Lu2ZnS4 (space group Pnma)
functional: r2SCAN
mean atomic volume: 22.7 Å³ per atom

GeP2 (space group Pbam), temperature: 300, bands: hse06, carriers: holes, doping: 19
functional: AMSET without the carriers' screening of phonons (r2SCAN's bands fitted to HSE06's, with spin-orbit coupling)
intrinsic hole–polar-phonon scattering rate at 300 K: 6.9 per ps
AMSET-predicted Seebeck coefficient α at n_h = 10¹⁹ cm⁻³ and T = 300 K: 320 μV/K

ZnRh2Cr (space group Fm-3m, No. 225)
functional: PBE
crystallographic density D_x: 9.83 g/cm³
ΔE vs. competing phases: 6 meV/atom
E_coh per atom: 4.40 eV/atom
electronic DOS g(E_F): 0.42 per eV per atom

InScCs2Br6 (space group Fm-3m, No. 225)
functional: an independent-particle absorption spectrum (r2SCAN+rVV10, shifted to HSE06's gap)
optical birefringence at 589 nm: 0.000
index of refraction at 589 nm: 2.03
theoretical blueshift of the optical absorption onset from the electronic band gap: 0.15 eV

Si2P4O3F2 (space group P21, No. 4), gap: G0W0, wavelength: 589, thickness: 500
functional: r2SCAN+rVV10 with independent particles and G0W0's gap, at long wavelengths
static refractive index in the independent-particle approximation: 2.19
zero-frequency birefringence at the independent-particle level: 0.516

BaLiP (space group P63/mmc, No. 194)
functional: time-dependent LDA
main EELS peak energy (TDDFT): 22.3 eV

CuLiSb (space group F-43m, No. 216), wavelength: 555, thickness: 10
functional: PBEsol, from the optical spectrum
free-carrier plasma energy: 6.70 eV

MgMo2O7 (space group P21/c)
functional: r2SCAN
net magnetic moment μ: 0.00 μB per atom

CuAg4Al8 (space group I4mm)
functional: r2SCAN+rVV10, from the Fermi surface
⟨ħω_p⟩: 6.75 eV

MoVP2 (space group P-6m2, No. 187)
functional: r2SCAN
crystallographic density D_x: 6.26 g/cm³
ΔE vs. competing phases: 24 meV/atom
E_coh per atom: 5.06 eV/atom
electronic DOS g(E_F): 0.60 per eV per atom

HgZn3Te4 (space group I-42m)
functional: r2SCAN+rVV10
net magnetic moment μ: 0.00 μB per atom

Hf3BN (space group R-3m, No. 166)
functional: PBEsol, quasi-harmonic to first order
average linear thermal expansion coefficient at 300 K (PBEsol): 6.1 ×10⁻⁶ K⁻¹
average α_L (PBEsol, 300–1000 K): 7.0 ×10⁻⁶ K⁻¹
GGA-PBEsol mean Grüneisen coefficient at 300 K: 1.35

Bi3PdZr5 (space group P63/mcm, No. 193)
functional: a learned potential, at 300 K with vibrations, on a structure that the potential relaxed and DFT didn't
V(300 K) from an ML potential including phonons: 21.87 Å³ per atom

LaTeCl (space group P4/nmm, No. 129)
functional: r2SCAN+D4
remark: without LO-TO splitting
highest-frequency Γ mode without LO–TO splitting: 238 cm-1

SrAl2O7B2 (space group R-3c, No. 167)
functional: r2SCAN
crystallographic density D_x: 2.73 g/cm³
ΔE vs. competing phases: 21 meV/atom
E_coh per atom: 6.50 eV/atom

antifluorite Rh2P
functional: PBEsol
ω_log: 20.2 meV
twice the first moment of the Eliashberg function α²F(ω): 129 meV²

In2RuLi (space group F-43m, No. 216)
functional: r2SCAN
remark: the magnetic order is undecided
maximum local magnetic moment: 0.34 Bohr magnetons
net magnetization: 0.00 T
magnitude of the spin polarization at the Fermi level: 0.0 %
lowest energy among non-FM spin configurations, referenced to FM: -1.2 meV per magnetic atom

Mo2HgPbS4 (space group P-3m1, No. 164)
functional: r2SCAN
crystallographic density D_x: 6.72 g/cm³
ΔE vs. competing phases: 72 meV/atom
E_coh per atom: 3.96 eV/atom
electronic DOS g(E_F): 0.15 per eV per atom

GaGeSiP (space group R3m, No. 160)
functional: r2SCAN with independent particles and HSE06's gap, where absorption reaches 1 per μm
remark: by direct transitions alone, 1.12 eV above the indirect gap
photon energy at which the absorption coefficient reaches 1 μm⁻¹: 2.56 eV

ZnNa2SiS4 (space group C2, No. 5)
functional: HSE06
theoretical direct band gap: 4.39 eV

Ba5H2O2I4 (space group Cmcm, No. 63), gap: G0W0, wavelength: 355, thickness: 500
functional: an independent-particle absorption spectrum (r2SCAN+rVV10, shifted to G0W0's gap)
theoretical blueshift of the optical absorption onset from the electronic band gap: 0.05 eV
index of refraction at 355 nm: 2.04
optical birefringence at 355 nm: 0.018

LiTe (space group Cmcm, No. 63)
functional: r2SCAN+rVV10
energy width ΔE of the transparent range above the lowest plasmon resonance: 0.24 eV
width of the hyperbolic energy window: 2.41 eV
C*_ab: 3
perceptual lightness L*: 68
red–green coordinate a*: 0.00
CIE b*: -3

CdHg2Br2F4 (space group P-3m1, No. 164)
functional: GW (G₀W₀@r2SCAN)
theoretical E_gap: 2.86 eV

CrTe2I (space group Cmcm)
functional: r2SCAN+rVV10
average electron effective mass: 0.79 mₑ

BaNaSe (space group P4/nmm, No. 129)
functional: r2SCAN
crystallographic density D_x: 3.43 g/cm³
E_coh per atom: 3.42 eV/atom
electronic DOS g(E_F): 0.245 per eV per atom

WBeN2 (space group R3m, No. 160)
functional: HSE06
theoretical E_gap: 1.88 eV

PdBiSe (space group P213, No. 198)
functional: PBEsol with the coupling to phonons
electronic specific heat coefficient γ: 4.55 mJ/(mol K²)

HgTeO4 (space group P2/c, No. 13)
functional: r2SCAN+rVV10
theoretical Kane parameter E_p for the transition across the lowest direct bandgap: 0.15 eV

SnCa2Sr2S5 (space group C2, No. 5)
functional: HSE06
theoretical E_gap: 2.43 eV

RuWU2B8 (space group Amm2, No. 38), spin polarization neglected
functional: r2SCAN
mean atomic volume: 10.2 Å³ per atom

Ca3SrSb2O (space group Imm2, No. 44)
functional: r2SCAN
total (electronic + ionic) dielectric constant: 19.3

LiAlS2 (space group P-4m2)
functional: r2SCAN
net magnetic moment μ: 0.00 μB per atom